First-principles data

TaAl3 (I4/mmm) (D022 structure, in hydrostatic tension) was studied in PBEsol (remark: not checked against measurements), where its theoretical isotropic tensile strength σ$_{th}$ (first peak in true stress) equals 23.6 GPa and its average linear strain (engineering) at peak stress equals 16 %.